First-principles data

| Compound | Case | Method | Remark | Result |
|---|---|---|---|---|
| Ti at the Σ3 (111)[1-10] symmetric tilt grain boundary (coherent twin) in fcc Ir | substituting for Ir, 3.12 solute atoms per nm² | PBEsol with spin–orbit coupling + Landauer transport | the same calculation in r2SCAN missed its lab check on pure metals' clean boundaries; may not be converged | specific resistance added to the clean boundary's 0.231 fΩ m²; specific resistance 0.369 fΩ m²; mean electron reflection probability 40.0 %; Landauer conductance per area 1.087 ×10¹⁵ S/m² |
| P solute at the (10-11)[1-210] STGB in hcp Ru | on Ru sites, solute coverage 2.53 atoms/nm² | r2SCAN + Landauer transport | this method missed its lab check on pure metals' clean boundaries; may not be converged | specific resistance added to the clean boundary's 0.253 fΩ m²; specific resistance 0.537 fΩ m²; mean electron reflection probability 46.6 %; Landauer conductance per area 0.8667 ×10¹⁵ S/m² |
| interstitial C solute at the θ-CuAl2 symmetric tilt grain boundary with boundary plane (112) and tilt axis [1-10] | solute concentration per unit boundary area: 1.21 nm⁻² | PBEsol + Landauer transport | the same calculation in r2SCAN missed its lab check on pure metals' clean boundaries; may include another fault beside the boundary; a lower structure may exist; may not be converged | specific resistance added to the clean boundary's 0.196 fΩ m²; specific resistance 0.712 fΩ m²; mean electron reflection probability 42.2 %; Landauer conductance per area 0.5936 ×10¹⁵ S/m² |
| interstitial carbon in the asymmetric Σ75 52.2° grain boundary (3 -4 0)/(2 -11 10) of body-centred cubic molybdenum | rank 133 among 140 sites, lowest MLIP energy first, solute density 0.67 nm⁻² | r2SCAN + Landauer transport | this method missed its lab check on pure metals' clean boundaries | specific resistance added to the clean boundary's 0.021 fΩ m²; specific resistance 0.965 fΩ m²; mean electron reflection probability (incident from the (3 -4 0) grain) 53.6 %; mean electron reflection probability (incident from the (2 -11 10) grain) 52.8 %; Landauer conductance per area 0.5511 ×10¹⁵ S/m² |
| interstitially dissolved C at the Σ3 (112)[1-10] symmetric tilt grain boundary in CsCl-type RuAl | solute concentration per unit boundary area: 2.29 nm⁻² | r2SCAN + Landauer transport | this method missed its lab check on pure metals' clean boundaries | specific resistance added to the clean boundary's 0.189 fΩ m²; specific resistance 0.844 fΩ m²; mean electron reflection probability 53.6 %; Landauer conductance per area 0.6347 ×10¹⁵ S/m² |
| Cl substituting for Co at the Σ3 (112)[1-10] symmetric tilt grain boundary in fluorite CoSi2 | solute concentration per unit boundary area: 2.89 nm⁻² | LAK + Landauer transport | the same calculation in r2SCAN missed its lab check on pure metals' clean boundaries; the solute changed the boundary's structure; may not be converged | specific resistance added to the clean boundary's 0.73 fΩ m²; specific resistance 2.53 fΩ m²; mean electron reflection probability 67.1 %; Landauer conductance per area 0.2650 ×10¹⁵ S/m² |
| Σ3 (112)[1-10] symmetric tilt grain boundary of CsCl-structured NiAl with substitutional Sn on Al sites | solute concentration per unit boundary area: 4.98 nm⁻² | LAK + Landauer transport | the same calculation in r2SCAN missed its lab check on pure metals' clean boundaries; may not be converged | specific resistance added to the clean boundary's 0.038 fΩ m²; specific resistance 0.344 fΩ m²; mean electron reflection probability 26.4 %; Landauer conductance per area 0.7689 ×10¹⁵ S/m² |
| interstitially C-doped Σ5 (310)[001] STGB in Al3Sc (AuCu3 type) | solute concentration per unit boundary area: 1.89 nm⁻² | r2SCAN + Landauer transport | this method missed its lab check on pure metals' clean boundaries; may not be converged | specific resistance added to the clean boundary's 0.52 fΩ m²; specific resistance 2.31 fΩ m²; mean electron reflection probability 57.2 %; Landauer conductance per area 0.2478 ×10¹⁵ S/m² |
| P on the Si site at the (011) twin boundary in MnP-type NiSi | solute concentration per unit boundary area: 1.51 nm⁻² | LAK + Landauer transport | the same calculation in r2SCAN missed its lab check on pure metals' clean boundaries; may not be converged | specific resistance added to the clean boundary's -0.040 fΩ m²; specific resistance 1.84 fΩ m²; mean electron reflection probability 50.8 %; Landauer conductance per area 0.2755 ×10¹⁵ S/m² |
| substitutional S on Ti sites at the (011) twin boundary in C54 TiSi2 | solute density 3.53 per nm², axis labels chosen so that a < b < c | r2SCAN + Landauer transport | this method missed its lab check on pure metals' clean boundaries; may not be converged | specific resistance added to the clean boundary's 1.15 fΩ m²; specific resistance 1.98 fΩ m²; mean electron reflection probability 54.7 %; Landauer conductance per area 0.2767 ×10¹⁵ S/m² |
| Ag at the Σ17 (410)[001] symmetric tilt grain boundary in fcc Cu | on Cu sites, solute coverage 3.79 atoms/nm² | LAK + Landauer transport | the same calculation in r2SCAN missed its lab check on pure metals' clean boundaries; may not be converged | specific resistance added to the clean boundary's 0.033 fΩ m²; specific resistance 0.166 fΩ m²; mean electron reflection probability 15.8 %; Landauer conductance per area 0.9528 ×10¹⁵ S/m² |